DFT results

DFT-PBE predicts that magnesium fluoride (Imma, No. 74) (initialized in the C2/m phase) has a formation energy per atom of -3.45 eV atom⁻¹. In experiments on MgF2 (sellaite, P42/mnm), the formation enthalpy is -1124.2 kJ/mol, or -3.8839 eV/atom (298.15 K).
MS2 predicts that RbGeBr₂I (P4/mmm, No. 123) (remark: doubtful: it includes the strain energy of another functional's geometry) has a formation energy per atom of -1.09 eV atom⁻¹.
DFT-PBEsol gives Sr₃HfTiO₇ (I4mm, No. 107) a formation energy per atom of -3.27 eV atom⁻¹.
MACE-MPA-0 (machine-learned potential) predicts that Ti₃NbC₄ (R3̄m, No. 166) has a formation energy per atom of -0.81 eV atom⁻¹.
DFT-PBE predicts that CdNiS2 (Fd-3m) (remark: doubtful: it includes the strain energy of another functional's geometry) has a formation energy per atom of -0.23 eV atom⁻¹.
DFT-PBE predicts that WRe₃ (P4/mmm, No. 123) has a formation energy per atom of 0.20 eV atom⁻¹.
DFT-PBEsol predicts that Pb₃Si₂C₃ (Pm, No. 6) has a formation energy per atom of 0.84 eV atom⁻¹.
DFT (LDA) gives VNbSe4 (P-6m2) (remark: doubtful: it includes the strain energy of another functional's geometry) a formation energy per atom of -0.79 eV atom⁻¹.
MACE-MPA-0 (machine-learned potential) predicts that NiSn₈Sb (C222, No. 21) has a formation energy per atom of -0.01 eV atom⁻¹.
PET-OMAD-S (machine-learned potential) predicts that Cd₄SSeTe₂ (R3m, No. 160) has a formation energy per atom of -0.46 eV atom⁻¹.
PET-OMat-S (machine-learned potential) gives CdMgC₂S₆ (R3̄, No. 148) a formation energy per atom of -0.14 eV atom⁻¹.
MS2 gives Sr₂ZrRuO₆ (C2/m, No. 12) (remark: doubtful: it includes the strain energy of another functional's geometry) a formation energy per atom of -2.75 eV atom⁻¹.
DFT-r2SCAN gives Th₃Tl₅ (Cmcm, No. 63) a formation energy per atom of -0.26 eV atom⁻¹.
DFT-PBEsol gives Au10InBi (C2) a formation energy per atom of -0.04 eV atom⁻¹.
PET-OMAD-S (machine-learned potential) predicts that InGaAlN₃ (Cm, No. 8) has a formation energy per atom of -0.63 eV atom⁻¹.
PBE+D3 gives Cd2Zn3S3Se2 (R3m) (remark: doubtful: it includes the strain energy of another functional's geometry) a formation energy per atom of -0.72 eV atom⁻¹.
PET-OMat-S (machine-learned potential) predicts that VMoSe₃S (P3m1, No. 156) (remark: doubtful: it includes the strain energy of another functional's geometry) has a formation energy per atom of -0.71 eV atom⁻¹.
MACE-MPA-0 (machine-learned potential) gives LaYAl2O6 (R32) a formation energy per atom of -3.44 eV atom⁻¹.
DFT-PBE gives RuPtAg2Al8 (C2) a formation energy per atom of -0.24 eV atom⁻¹.
DFT-r2SCAN predicts that a sheet of HfZr3S8 has a formation energy per atom of -1.81 eV atom⁻¹.
LAK gives zirconium silicate (P4̄m2, No. 115) (remark: doubtful: it includes the strain energy of another functional's geometry) a formation energy per atom of -2.78 eV atom⁻¹. Experiment gives ZrSiO4 (zircon, I41/amd) a formation enthalpy of -2033.4 kJ/mol, or -3.5125 eV/atom (298 K).
DFT-r2SCAN gives Hf₄W₂SiGeO₁₆ (P4̄m2, No. 115) (remark: doubtful: it includes the strain energy of another functional's geometry) a formation energy per atom of -2.75 eV atom⁻¹.
DFT-PBE gives RuCuAl (F4̄3m, No. 216) a formation energy per atom of 0.27 eV atom⁻¹.
DFT-PBEsol predicts that Mg₃HgTe₄ (R3m, No. 160) has a formation energy per atom of -0.64 eV atom⁻¹.